Q: What does r²SCAN give for Ba3In2Bi4 [No. 12] (+1.5% uniaxial strain along [001], other dimensions held)?
A: The mean distance to the closest neighbouring atom is 3.210 Å, the minimum first-shell coordination distance d_min of In is 2.971 Å and the maximum distance from In to its first-shell neighbors is 3.098 Å.

Task: estimate the HSE result for Fr3CuAg2Bi2 [No. 12] (on the lattice of Fr3CuAg2Sb2).
Answer: mean distance to the closest neighbouring atom 3.174 Å and ⟨d⟩ from the Bi site to its 3 NNs 2.721 Å

Task: estimate the r²SCAN result for Cu3Pb3Se5Te [No. 156] (on the lattice of Sn3Pb3Se5Te).
Answer: mean distance to the closest neighbouring atom 2.810 Å and ⟨d⟩ from the Cu site to its 6 NNs 2.811 Å

Task: estimate the r²SCAN result for Ga4B3P7 [No. 44] (on the lattice of Al4B3P7).
Answer: mean distance to the closest neighbouring atom 2.112 Å and ⟨d⟩ from the Ga site to its 4 NNs 2.329 Å